DFT results

| Crystal | Symmetry | Case | Method | Remark | Isotropic hyperfine parameter a for ²⁷Al [MHz] | ²⁷Al dipolar hyperfine coupling b (A<sub>∥</sub> = a<sub>iso</sub> + 2b) [MHz] |
|---|---|---|---|---|---|---|
| alpha-Al<sub>2</sub>O<sub>3</sub> | R-3c | C<sub>O</sub>–Zn<sub>Al</sub>, charge -1, spin 1, about C1 symmetry, nucleus: Al with 5 O at 1.86 to 1.99 Å and 1 C at 1.94 Å, 1.94 Å from the atom with the most spin | DD-PBE0 on HSE06 geometries | the isotropic part lacks core polarization | 29.5 | 5.26 |